Calculated properties

KLi3Pa2Se6 (C2/m) by r²SCAN+rVV10 -> selenium 4p band centre (filled states only, valence band top at zero) -2.95 eV
Li5CuTe3 (C2/c) by r²SCAN -> calculated electronic band gap 2.02 eV
Hf2Ni4AlSi3 (P-4m2) by r²SCAN -> occupation n_5d per Hf atom 3.1, Hf 5d-band center vs. EF (occupied states) -2.76 eV, occupation n_3d per Ni atom 8.9, Ni 3d-band center vs. EF (occupied states) -2.55 eV, occupation n_3p per Al atom 2.4, Al 3p-band center vs. EF (occupied states) -4.34 eV
CsYbCl3 (Pm-3m) by HSE -> calculated electronic band gap 3.10 eV
ScMn2Al (P4mm) by r²SCAN -> average QTAIM atomic volume of Sc 12.7 Å³, average QTAIM atomic volume of Mn 17.0 Å³, average QTAIM atomic volume of Al 20.0 Å³
La4YS5 (I4/m) by r²SCAN -> bulk elastic modulus 87 GPa
ScRh6Si4 (P-6m2) by r²SCAN -> V/N 14.1 Å3/atom
K5NbO5 (C2/c) by r²SCAN -> me* 0.61 m_e
TiW (Cmmm) by r²SCAN -> shear modulus μ 54.8 GPa, Young's modulus 151 GPa, ν 0.37, D_calc 12 g/cm^3, bulk modulus under hydrostatic loading 196 GPa, universal anisotropy index A^U 0.63
Eu2GeO4(CO3) (P-1) by r²SCAN shifted to the HSE06 gap -> static refractive index n(0) 1.93, ion-clamped dielectric constant 3.72, index of refraction at 589 nm 2.05, zero-frequency electronic birefringence Δn(0) 0.110, 589 nm birefringence 0.148, νd 5.7
LiGaNpCl6 (P4_2nm) by r²SCAN+U -> Vzz at the Li nucleus 0.021 ×10²¹ V/m², EFG asymmetry parameter η at the Li site 0.60, Li quadrupolar coupling constant CQ (absolute value) 0.020 MHz, highest-frequency Li NQR line 0.011 MHz, Vzz at the Ga nucleus 0.39 ×10²¹ V/m², EFG asymmetry parameter η at the Ga site 0.31
BaZnMo2O8 (P-3m1) by r²SCAN -> electron mass m* in the basal (ab) plane 4.0 m_e, electron effective mass me* along the c direction 20 m_e
VFeBeAl (F-43m) by HSE -> calculated direct gap Eg^dir 1.00 eV, calculated SOC-corrected band gap 0.72 eV
Mg14NiFeO16 (P4/mmm) by r²SCAN+U shifted to the HSE06 gap -> refractive index for 589 nm light polarised normal to the c axis 1.76, refractive index at 589 nm for light polarized along c 1.79
K3Pr(PO4)2 (P21/m) by r²SCAN -> K/G 2.33, longitudinal sound velocity 4.95 km/s, vt 2.58 km/s, average sound velocity 2.89 km/s, Debye characteristic temperature 353 K, minimal lattice thermal conductivity (k_min) 0.95 W/mK
LiNiAlF6 (P42nm) by r²SCAN+U -> formation energy from the elements -3.22 eV atom⁻¹
CrGeIrO6 (P4_2nm) by r²SCAN+U -> elastic constant C11 321 GPa, elastic constant C12 223 GPa, elastic constant C13 165 GPa, elastic constant C33 533 GPa, elastic constant C44 139 GPa, elastic constant C66 237 GPa
Sr2PtAlO6 (R-3m) by r²SCAN -> average spin moment per Pt atom including induced moments 0.94 μ_B
PbV2(P2O7)2 (P-1) by r²SCAN+U -> average Bader charge of Pb 1.57 e, average Bader charge of V 2.08 e, average Bader charge of P 3.89 e, average Bader charge of O -1.52 e
Ba2CaCu4O8 (Cmmm) by r²SCAN -> bulk modulus under hydrostatic loading 98.4 GPa
Cs2TeSe4 (C2/m) by r²SCAN -> electronic band gap at the r2SCAN level without SOC 1.19 eV
C13H11ClO3 (P21) by HSE -> calculated electronic band gap 3.15 eV
HgSn2Bi2 (I4/mmm) by r²SCAN+rVV10 -> V/N 34.9 Å3/atom
NiCr5S8 (P2/m) by r²SCAN -> magnetic moment 1.00 μB/atom